Computed values

DFT (PBEsol) predicts that a kink in the step along [1-11] on the (110) surface of Mo [Im-3m] (unreconstructed, from the vicinal (17 14 -5) surface with kinks 11.7 Å apart and terraces 9.1 Å wide, for the Mo atom with 11 neighbours within 3.25 Å) has a z − z_bulk (z along the outward normal of the vicinal surface) of -0.01 Å, an average change from bulk in the lengths of bonds to neighboring atoms of -0.8 % and a centroid of the occupied d-projected DOS with respect to EF of -2.48 eV.